Computed values

According to MS0, gallium on the silicon site in CaAlSi (space group #109) (1 in 10) (remark: doubtful: it includes the strain energy of another functional's geometry) has a substitutional energy of -0.04 eV.
According to GGA-PBEsol, aluminum on the platinum site in orthorhombic platinum monosilicide (1 in 16) (remark: doubtful) has a substitutional energy of 2.01 eV.
According to SCAN+rVV10, K substituting for Ba in BaSe2S (space group P-421m) (1 in 8) (remark: doubtful: it includes the strain energy of another functional's geometry) has a substitutional energy of 3.09 eV.
At the r2SCAN+D3(BJ) level, bismuth on the zirconium site in ZrS₃ (zirconium trisulphide) (space group #11) (1 in 8) (remark: doubtful: it includes the strain energy of another functional's geometry) shows a substitutional energy of 5.85 eV.
At the r2SCAN+SOC level, Pt substituting for Ir in Ru4Ir (space group R-3m) (1 in 7) (remark: doubtful: it includes the strain energy of another functional's geometry) shows a substitutional energy of 0.16 eV.
According to HSE, Li substituting for Pd (site 3 of 3) in vysotskite (PdS) (space group P42/m) (1 in 16) (remark: doubtful: it includes the strain energy of another functional's geometry) has a substitutional energy of 0.30 eV.
According to r²SCAN, Cu substituting for Ni (site 1 of 3) in CoNi7 (space group P-6m2) (1 in 21) has a substitutional energy of 0.05 eV.
At the HSE level, rhenium on the cadmium site in greenockite (cadmium(II) sulfide) (1 in 18) (remark: doubtful: it includes the strain energy of another functional's geometry) shows a substitutional energy of 4.60 eV.